{"compound": "Hf₄Se₈Te₂Zr", "space_group": "P3m1", "system": "point defect Vac_Hf (q = 0) (site 2 of 4), supercell of 45 atoms", "method": "rVV10", "density of states within about 0.4 eV of the Fermi energy [states/eV per atom]": 0.195}
{"compound": "CoGaRuZr", "space_group": "F4̄3m", "method": "r2SCAN+SOC", "density of states within about 0.4 eV of the Fermi energy [states/eV per atom]": 0.206}
{"compound": "Zr3NbAl12", "space_group": "P4mm", "system": "Ge substituting for Al (site 2 of 8), 1 in 24", "method": "PBEsol", "density of states within about 0.4 eV of the Fermi energy [states/eV per atom]": 0.329}
{"compound": "molybdenum phosphide", "space_group": "P3m1", "system": "point defect F_P, sublattice concentration 1/18", "method": "r2SCAN+D3(BJ)-ATM", "density of states within about 0.4 eV of the Fermi energy [states/eV per atom]": 0.442}